formula	symmetry	case	theory	remark	result
zinc-blende SiGe	F-43m	Nb on Si's site, an ordered alloy, net spin 1 μB at charge 0 and 2 μB at charge -1	HSE	-	(0/1-) defect level above the top of the valence band 0.45 eV; (0/1-) defect level below the bottom of the conduction band 0.64 eV
an O dangling bond (backed by one Hf) with F in place of the O near the interface of amorphous HfO2 on monolayer WSe2	-	1.3 Å into the amorphous HfO2 from interface 1	r2SCAN+rVV10	one site in one model; not checked against measurements	passivation reaction energy (negative if exothermic) exchanging atoms with F2 molecules and O2 molecules (Fermi level at mid-gap of monolayer WSe2) -2.76 eV
amorphous In-Zn-O with In:Zn = 2:1	-	In atom (bonded to 6 O; 3.80 Å from the defect) at an O vacancy (charge 0; the missing O was bonded to 3 In; nearest metals In at 1.7 Å, In at 1.8 Å, In at 2.8 Å, In at 3.3 Å and In at 3.7 Å)	LAK on r2SCAN geometries	such values missed their lab check, which had only other elements; a learned potential made the glass	QCC C_Q for In-115 132 MHz
Ce-doped tetragonal HfO2 (P42/nmc) with 12.5% of the cation sites substituted	-	fully relaxed, single Hf28Ce4O64 SQS	DFT-LDA	the tetragonal cell is distorted, and is tetragonal only on average	pseudocubic short-axis length 5.083 angstrom; median of the three pseudocubic lattice parameters 5.088 angstrom; largest of the three pseudocubic cell lengths 5.112 angstrom
InGaZnO4 (amorphous, quench rate = 3 K/ps)	-	Ga atom (bonded to 4 O at 1.83 to 1.92 Å), quenched, defect-free, sample ID 7	r2SCAN with semicore states	such values missed their lab check; a learned potential made the glass	nuclear quadrupole coupling constant C_Q of ⁷¹Ga 23.0 MHz
initially bare Al(111), after adsorbing 10.9 N per nm²	-	reaction N(g) → N(surface), 0.83 nm² cell	RPBE//r2SCAN+rVV10	r2SCAN+rVV10 missed its lab check; a rebuilt layer, which a real surface needn't reach	mean ΔE_rxn from zero up to this coverage -6.36 eV
dissociation of adsorbed CH3N(CH2)CHCHN(CH2)CH3 into adsorbed CH3N(CH2)CHCHN(CH2)CH2 and an adsorbed H atom on Ni-terminated δ-Ni2Si(100) (axes b < a < c)	-	-	RPBE//rev-vdW-DF2	-	intrinsic activation energy of the surface step, from the adsorbed reactant 1.22 eV
bare, unpassivated (110) RuAl	-	Cl atom (bonded to W) of intact adsorbed WOCl4, areal coverage of 1.00 per square nanometer	RPBE ΔSCF on r2SCAN+rVV10 geometries	not checked against measurements; at best metastable, as a reacted form is lower; a charge-transfer final state, so the main line may lie higher	Cl 2p3/2 CLS vs. W-bonded Cl in gas-phase WOCl4 (WF of the adsorbate-free surface added) -3.33 eV
elementary step NH3* + O* → NH2* + OH* on Mo(321)	-	-	harmonic transition-state theory on r2SCAN+rVV10//rev-vdW-DF2	the same calculation in rev-vdW-DF2 missed its lab check on barriers; a lower minimum lies just before the saddle	lg(k_f/s⁻¹) at 200 °C, site-normalised, unit coverages 6.8; lg(k_f/s⁻¹) at 300 °C, site-normalised, unit coverages 7.7; lg(k_f/s⁻¹) at 400 °C, site-normalised, unit coverages 8.4
single adatom of Cu on W(110) with one quarter of its top-layer sites taken by Ag	-	-	transition-state theory on RPBE with r2SCAN+rVV10's prefactor	not checked against measurements; the added element's arrangement is assumed; the prefactor is assumed, and may be tenfold off	rate per path of the adatom exchange mechanism with a surface-layer atom at 25 °C 300000 s⁻¹; rate per path of the adatom exchange mechanism with a surface-layer atom at 100 °C 7.1e+06 s⁻¹; rate per path of the adatom exchange mechanism with a surface-layer atom at 250 °C 2.6e+08 s⁻¹; rate per path of the adatom exchange mechanism with a surface-layer atom at 400 °C 2e+09 s⁻¹
H added to a Ga vacancy near the interface of amorphous Al2O3 on amorphous InGa3Zn2O8	-	2.2 Å into the a-InGa3Zn2O8 from interface 1	r²SCAN	one site in one model; not checked against measurements	E_b(H) referenced to H interstitial 5.5 Å inside a-InGa3Zn2O8, bound > 0, E_F = E_V of a-InGa3Zn2O8 0.20 eV
V_O + N near the interface of a-SiO2 on a-InGaZnO4	-	6.4 Å into the a-InGaZnO4 from interface 1	r²SCAN	one site in one model; a nearby site is lower; a lower state of another sort isn't counted; a lower structure may be missing; includes a wider rearrangement of the stack; an unsure charge correction; not checked against measurements	N binding energy with E_F at the valence band edge of a-InGaZnO4 (free-atom reference, positive = bound) 5.78 eV; energy released on binding a free N atom, with the Fermi level at mid-gap of amorphous InGaZnO4 4.27 eV